Q: What does SCAN give for Rb2PdH4 (I4/mmm) (remark: doubtful)?
A: The hole eff. mass (directional harmonic avg.) is 7.390 m₀.

Task: estimate the r²SCAN+rVV10 result for the (111) surface plane of cubic Rb₂ZrBr₆ (Fm3̄m) (12.3 Å film).
Answer: calculated direct band gap 3.160 eV

Q: What does hybrid DFT (HSE06) give for Cu-site Mn (Mn_Cu) in orthorhombic ZrCuSi (Pnma) (1 in 8)?
A: The near-Fermi-level density of states (DOS, window half-width ≈ 0.4 eV) is 0.326 states/eV per atom.

Task: estimate the hybrid DFT (HSE06) result for the (010) surface of LiLa2SbO6 (P21/c) (8.6 Å film).
Answer: E_vac − E_CBM 2.50 eV

Q: What does vdW-DF-cx give for a neutral P-on-In antisite (site 4 of 7) in In7AlPAs7 (Pmm2) (32-atom cell, from the pure elements) (remark: doubtful: it includes the strain energy of another functional's geometry)?
A: The formation energy is 2.03 eV.

Q: What does DFT-PBEsol give for the (001) surface of VCoAs (Pnma) (10.3 Å film)?
A: The work function Φ is 4.31 eV.

Task: estimate the r²SCAN+rVV10 result for a neutral missing Cu atom (v_Cu) (next to 4 Al and 8 Pt) in tetragonal Pt₃Cu₂Al₃ (P4mm) (32-atom cell, from the pure elements) (remark: doubtful: it includes the strain energy of another functional's geometry).
Answer: formation energy 0.75 eV

Q: What does DFT (LDA) give for the (110) surface plane of tetragonal Mg₄ZnIn₅ (P4/mmm) (8.9 Å film)?
A: The near-Fermi-level density of states (DOS, window half-width ≈ 0.2 eV) is 0.427 states/eV per atom.

Q: What does vdW-DF2 give for the (100) surface of ZrTiZnGa (I-4m2) (4.1 Å film)?
A: The work function Φ is 3.98 eV.

Q: What does DFT (r2SCAN) give for La-site Zr (Zr_La) in cubic LaAg₄Zn (F4̄3m) (1 in 4) (remark: doubtful: it includes the strain energy of another functional's geometry)?
A: The ΔE_sub is 1.70 eV.

Task: estimate the DFT-PBEsol result for Ta substituting for V in L10 VIr (P4/mmm) (1 in 16).
Answer: near-Fermi-level density of states (DOS, window half-width ≈ 0.4 eV) 1.026 states/eV per atom

Task: estimate the r²SCAN+rVV10+SOC result for triclinic Mg₂Hg₄SeS₅ (P1).
Answer: mean atomic volume 24.9 Å3/atom

Task: estimate the DFT-PBEsol result for hexagonal V₄C₃Si (P6₃/mmc).
Answer: near-Fermi-level density of states (DOS, window half-width ≈ 0.4 eV) 0.618 states/eV per atom, GH 157.9 GPa, modulus of elasticity (Hill average) 393.1 GPa, C11 446.3 GPa, C12 164.4 GPa and C13 166.4 GPa

Task: estimate the DFT-PBEsol result for tetragonal TiNb₃Ni₄ (I4mm).
Answer: near-Fermi-level density of states (DOS, window half-width ≈ 0.4 eV) 0.662 states/eV per atom, GH 75.31 GPa, modulus of elasticity (Hill average) 200.7 GPa, highest Γ-point phonon frequency of the simulation cell 269.3 cm⁻¹, mixing energy relative to TiNi and NbNi in the P4/nmm structure -30.79 meV/atom and polycrystalline Poisson's ratio ν (Hill average) 0.332

Task: estimate the DFT-PBEsol result for a neutral missing Te atom (v_Te) in a sheet of InSiTe₃ (30-atom cell) (remark: doubtful).
Answer: E_vac − E_CBM 4.28 eV

Q: What does DFT (r2SCAN) give for the (112̄0) surface plane of hexagonal BaCuSb (P6₃/mmc) (9.1 Å film)?
A: The VBM depth below vacuum is 3.38 eV.